DFT results

Crystal & Symmetry & System & Method & Remark & Result \\
\hline
Sr2AlTaO6 & P4/mmm & +1% uniaxial strain along [100], other dimensions held & PET-MAD-S 1.6 (machine-learned potential) & - & elastic strain energy 1.289 meV per atom; uniaxial stress (+ tensile, − compressive) 3.392 GPa \\
ZrO2 & P42/nmc & -0.75% biaxial strain in the (110) plane & PET-OMAD-S (machine-learned potential) & - & elastic strain energy 1.537 meV per atom; average in-plane normal stress (+ tensile, − compressive) -3.084 GPa \\
Ga2Al5As7 & C2 & -3% biaxial strain in the (100) plane & PET-OMat-S+D3(BJ) (machine-learned potential) & - & elastic strain energy 15.47 meV per atom; average in-plane normal stress (+ tensile, − compressive) -3.750 GPa \\
Ga3N2As & Imm2 & +4.5% shear strain between [100] and [010] & SevenNet-0 (machine-learned potential) & - & elastic strain energy 1.987 meV per atom; shear stress 0.916 GPa \\
Ta4NbWCN5 & Pm & +2.25% uniaxial strain along [010] & SevenNet-0 (machine-learned potential) & - & elastic strain energy 5.765 meV per atom; uniaxial stress (+ tensile, − compressive) 6.996 GPa \\
CsSrCl3 & Cm & +1.5% uniaxial strain along [100] & PET-OMAD-S+D3(BJ) (machine-learned potential) & doubtful & elastic strain energy 0.517 meV per atom; uniaxial stress (+ tensile, − compressive) 0.283 GPa \\
SnSi3C2Ge2 & Pmm2 & +3% biaxial strain in the (001) plane & MACE-MPA-0 (machine-learned potential) & doubtful: it relaxed to a cell whose proportions differ from the given one's by over 8% & elastic strain energy 9.311 meV per atom; average in-plane normal stress (+ tensile, − compressive) 2.912 GPa \\
WMoS2Se2 & P-6m2 & -1.5% biaxial strain in the (0001) plane & LDA & - & elastic strain energy 7.640 meV per atom; average in-plane normal stress (+ tensile, − compressive) -4.369 GPa \\
Ge3Si5 & Cmm2 & +1.6% uniaxial strain along [010] & AM05 & - & elastic strain energy 2.395 meV per atom; uniaxial stress (+ tensile, − compressive) 2.258 GPa \\
Ni2Cu3 & C2/m & -1.5% biaxial strain in the (001) plane & PET-OMAD-S (machine-learned potential) & - & elastic strain energy 3.651 meV per atom; average in-plane normal stress (+ tensile, − compressive) -3.783 GPa \\
Hf2ZrTiO8 & I-4 & -2.4% biaxial strain in the (100) plane & CHGNet 0.3.0+D3(BJ) (machine-learned potential) & - & elastic strain energy 12.43 meV per atom; average in-plane normal stress (+ tensile, − compressive) -8.640 GPa \\
K2PtC2 & P-3m1 & +5.4% shear strain between [11-20] and [1-100] & PBE & - & elastic strain energy 2.473 meV per atom; shear stress 0.597 GPa \\
Ba2CdB6O12 & R-3 & +3% shear strain between [1-100] and [0001] & SevenNet-l3i5 (machine-learned potential) & - & elastic strain energy 0.359 meV per atom; shear stress 0.302 GPa \\
PbZrBr6 & - & sheet, +3% biaxial strain in its plane & PET-OMAD-S (machine-learned potential) & - & elastic strain energy 4.924 meV per atom; mean in-plane stress (σxx + σyy)/2 (negative in compression) 0.459 N/m \\
Zn2SSe & P-4m2 & +2.25% biaxial strain in the (001) plane, other dimensions held & rVV10 & - & elastic strain energy 8.914 meV per atom; average in-plane normal stress (+ tensile, − compressive) 2.801 GPa \\
wurtzite GaAs & P63mc & -2.4% uniaxial strain along [1-100] & Tersoff (force field) & - & elastic strain energy 4.233 meV per atom; uniaxial stress (+ tensile, − compressive) -2.502 GPa \\